A Br atom (in BBr2; bonded to B; one of 2 alike) of the adsorbed product of the step O-H* + BBr3 → O-BBr2* + HBr on hydroxylated α-cristobalite SiO2(101) (single silanols, 4.9 OH/nm²) (surface coverage 0.61 nm⁻²) was studied in HSE06 ΔSCF on r2SCAN+rVV10 geometries (remark: not checked against measurements; the product may have lower forms), where its Br 3d5/2 XPS chemical shift referenced to the Br atom bonded to B in the free BBr3 molecule equals -0.86 eV.
A Br atom (in Br4Ti; bonded to Ti, and to Mo of the surface; one of 2 alike) of reacted TiBr4 (split into Br2Ti (on Mo) and 2 × Br (on Mo)) on bare Mo(110) (coverage 0.89 per nm²) was studied in PBEsol ΔSCF on r2SCAN+rVV10 geometries (remark: not checked against measurements; other products may be lower), where its ΔBE(Br 3d5/2) vs. Br bonded to Ti in TiBr4(g) (adsorbate-free surface work function Φ added) equals -1.94 eV.